We ran LAK on r²SCAN geometries on a Zn atom (bonded to 4 O; to 5 O without the defect; 2.49 Å from the defect) at an O vacancy (charge +2; the missing O was bonded to 1 In, 1 Ga and 2 Zn; nearest metals In at 2.3 Å, Zn at 2.4 Å, Zn at 2.5 Å, Ga at 3.1 Å and Zn at 3.2 Å) in a-In–Ga–Zn–O with cation ratio In:Ga:Zn = 4:1:1 (remark: such values missed their lab check; a learned potential made the glass; includes a lasting rearrangement of the glass) and found that its quadrupole coupling C_Q of ⁶⁷Zn is -18.6 MHz.
We ran HSE06 on r²SCAN geometries on a Zn atom (bonded to 5 O; 3.97 Å from the defect) at interstitial H (charge -1; as a hydroxyl; nearest metals Zn at 2.4 Å, In at 2.6 Å, Zn at 2.6 Å, In at 2.7 Å and Zn at 2.9 Å) in a-In–Ga–Zn–O with cation ratio In:Ga:Zn = 5:1:3 (remark: such values missed their lab check; a learned potential made the glass; it may ionize in a larger cell; metals trap two of the electrons, and in HSE06 such forms are almost never as stable as charge +1; includes a lasting rearrangement of the glass) and found that its quadrupole coupling C_Q of ⁶⁷Zn is -13.1 MHz.